tetragonal ordered Hg0.2Cd0.8Te in I-4 by r2SCAN+rVV10 -> density 6.18 g/cm³, energy above competing phases 3 meV/atom, cohesive energy 2.30 eV/atom
rhombohedral ZnPdF6 in R-3 by DFT (r2SCAN) -> density 4.91 g/cm³, energy above competing phases -79 meV/atom, cohesive energy 3.26 eV/atom; vs expt.: density = 4.9 g/cm³ (LiSbF6 type, X-ray)
monoclinic In2V2O7 in C2/m by r2SCAN+U -> density 5.02 g/cm³, energy above competing phases 26 meV/atom
tetragonal Sc2TiN3 in I4/mmm by DFT (r2SCAN) -> density 4.67 g/cm³, energy above competing phases 22 meV/atom, cohesive energy 6.60 eV/atom, states at Fermi level 0.23 per eV per atom
W2FeB2 in Immm by DFT (r2SCAN) -> density 14.30 g/cm³, energy above competing phases 16 meV/atom, cohesive energy 6.96 eV/atom, states at Fermi level 0.41 per eV per atom
tetragonal Fe2CoPt4Cu in P4mm by DFT (r2SCAN) -> density 15.43 g/cm³, energy above competing phases 53 meV/atom, cohesive energy 5.34 eV/atom, states at Fermi level 0.63 per eV per atom
tetragonal RbAg2PO4 in I-42m by DFT (r2SCAN) -> density 5.50 g/cm³, energy above competing phases -6 meV/atom, cohesive energy 4.27 eV/atom
monoclinic Zr2FeNi6 in C2/m by DFT (r2SCAN) -> density 8.44 g/cm³, energy above competing phases 38 meV/atom, cohesive energy 5.24 eV/atom, states at Fermi level 0.77 per eV per atom
rhombohedral Pr3TbO6 in R-3 by DFT (r2SCAN) -> density 6.55 g/cm³, energy above competing phases -2 meV/atom
rhombohedral LiMgH3 in R3c by DFT (r2SCAN) -> density 1.22 g/cm³, energy above competing phases 9 meV/atom, cohesive energy 2.40 eV/atom
rhombohedral NiGeF6 in R-3 by DFT (r2SCAN) -> density 4.45 g/cm³, energy above competing phases -89 meV/atom, cohesive energy 4.24 eV/atom
RbAlSiO4 in Pna21 by r2SCAN+rVV10 -> density 3.22 g/cm³, energy above competing phases -48 meV/atom, cohesive energy 6.03 eV/atom; vs expt.: density = 3.14 g/cm³
Tm3Sb in P42/n by DFT (r2SCAN) -> density 9.28 g/cm³, states at Fermi level 0.78 per eV per atom
tetragonal Ti4N5 in I4/m by DFT (r2SCAN) -> density 4.74 g/cm³, energy above competing phases 43 meV/atom, cohesive energy 6.47 eV/atom, states at Fermi level 0.22 per eV per atom
tetragonal Ba2Ca2P2O in I4/mmm by r2SCAN+rVV10 -> density 4.04 g/cm³, energy above competing phases -67 meV/atom, cohesive energy 4.63 eV/atom
MgCuZn in Imma by DFT (r2SCAN) -> density 5.71 g/cm³, energy above competing phases -19 meV/atom, cohesive energy 2.57 eV/atom, states at Fermi level 0.23 per eV per atom
hexagonal Zr6AuBi2 in P-62m by DFT (r2SCAN) -> density 9.29 g/cm³, energy above competing phases -25 meV/atom, cohesive energy 5.14 eV/atom, states at Fermi level 0.63 per eV per atom
monoclinic ordered CdSnAs1.5P0.5 in C2 by r2SCAN+rVV10 -> density 5.47 g/cm³, energy above competing phases 2 meV/atom, cohesive energy 2.95 eV/atom
monoclinic Ag2P3 in C2/m by DFT (r2SCAN) -> density 5.24 g/cm³, energy above competing phases 14 meV/atom, cohesive energy 3.21 eV/atom; vs expt.: Ag2P3 (phase not stated): density = 4.63 g/cm³ (293 K)
tetragonal tetrapalladium sulfide in P-421c by revTPSS -> density 10.51 g/cm³, states at Fermi level 0.49 per eV per atom; vs expt.: density = 10.27 g/cm³ (single crystal, 298 K)
hexagonal YAuO2 in P63/mmc by DFT (r2SCAN) -> density 7.99 g/cm³, energy above competing phases 56 meV/atom, cohesive energy 5.73 eV/atom
Zn5Se4S in I-4 by optB86b-vdW -> density 5.03 g/cm³, energy above competing phases 3 meV/atom
tetragonal ordered Ba0.25Sr0.75TiO3 in I4mm by hybrid DFT (HSE06) -> density 5.38 g/cm³, energy above competing phases 5 meV/atom
monoclinic Fe3Sn4 in C2/m by DFT (r2SCAN) -> density 8.00 g/cm³, energy above competing phases 117 meV/atom, cohesive energy 3.75 eV/atom, states at Fermi level 0.48 per eV per atom
monoclinic ErBiCl6 in C2 by r2SCAN+rVV10 -> density 4.08 g/cm³, energy above competing phases 18 meV/atom
InRuO4 in P21/c by DFT (r2SCAN) -> density 6.61 g/cm³, energy above competing phases 5 meV/atom, cohesive energy 4.71 eV/atom
tetragonal HfTaN in P4/nmm by DFT (r2SCAN) -> density 14.72 g/cm³, energy above competing phases 52 meV/atom, cohesive energy 7.62 eV/atom, states at Fermi level 0.45 per eV per atom
orthorhombic BiMoO4 in Pna21 by DFT (r2SCAN) -> density 7.58 g/cm³, energy above competing phases 53 meV/atom, cohesive energy 5.00 eV/atom
orthorhombic Y2TiO5 in Pnma by r2SCAN+rVV10 -> density 4.78 g/cm³, energy above competing phases -12 meV/atom, cohesive energy 7.27 eV/atom
δ′-LiAl3 by DFT (r2SCAN) -> density 2.28 g/cm³, energy above competing phases 12 meV/atom, cohesive energy 3.17 eV/atom, states at Fermi level 0.30 per eV per atom
Mg6Ge2Si in Immm by DFT (r2SCAN) -> density 2.75 g/cm³, energy above competing phases 0 meV/atom, cohesive energy 2.82 eV/atom
rhombohedral CaGdO2 in R-3m by DFT (r2SCAN) -> density 6.75 g/cm³, energy above competing phases 111 meV/atom, cohesive energy 6.00 eV/atom, states at Fermi level 0.29 per eV per atom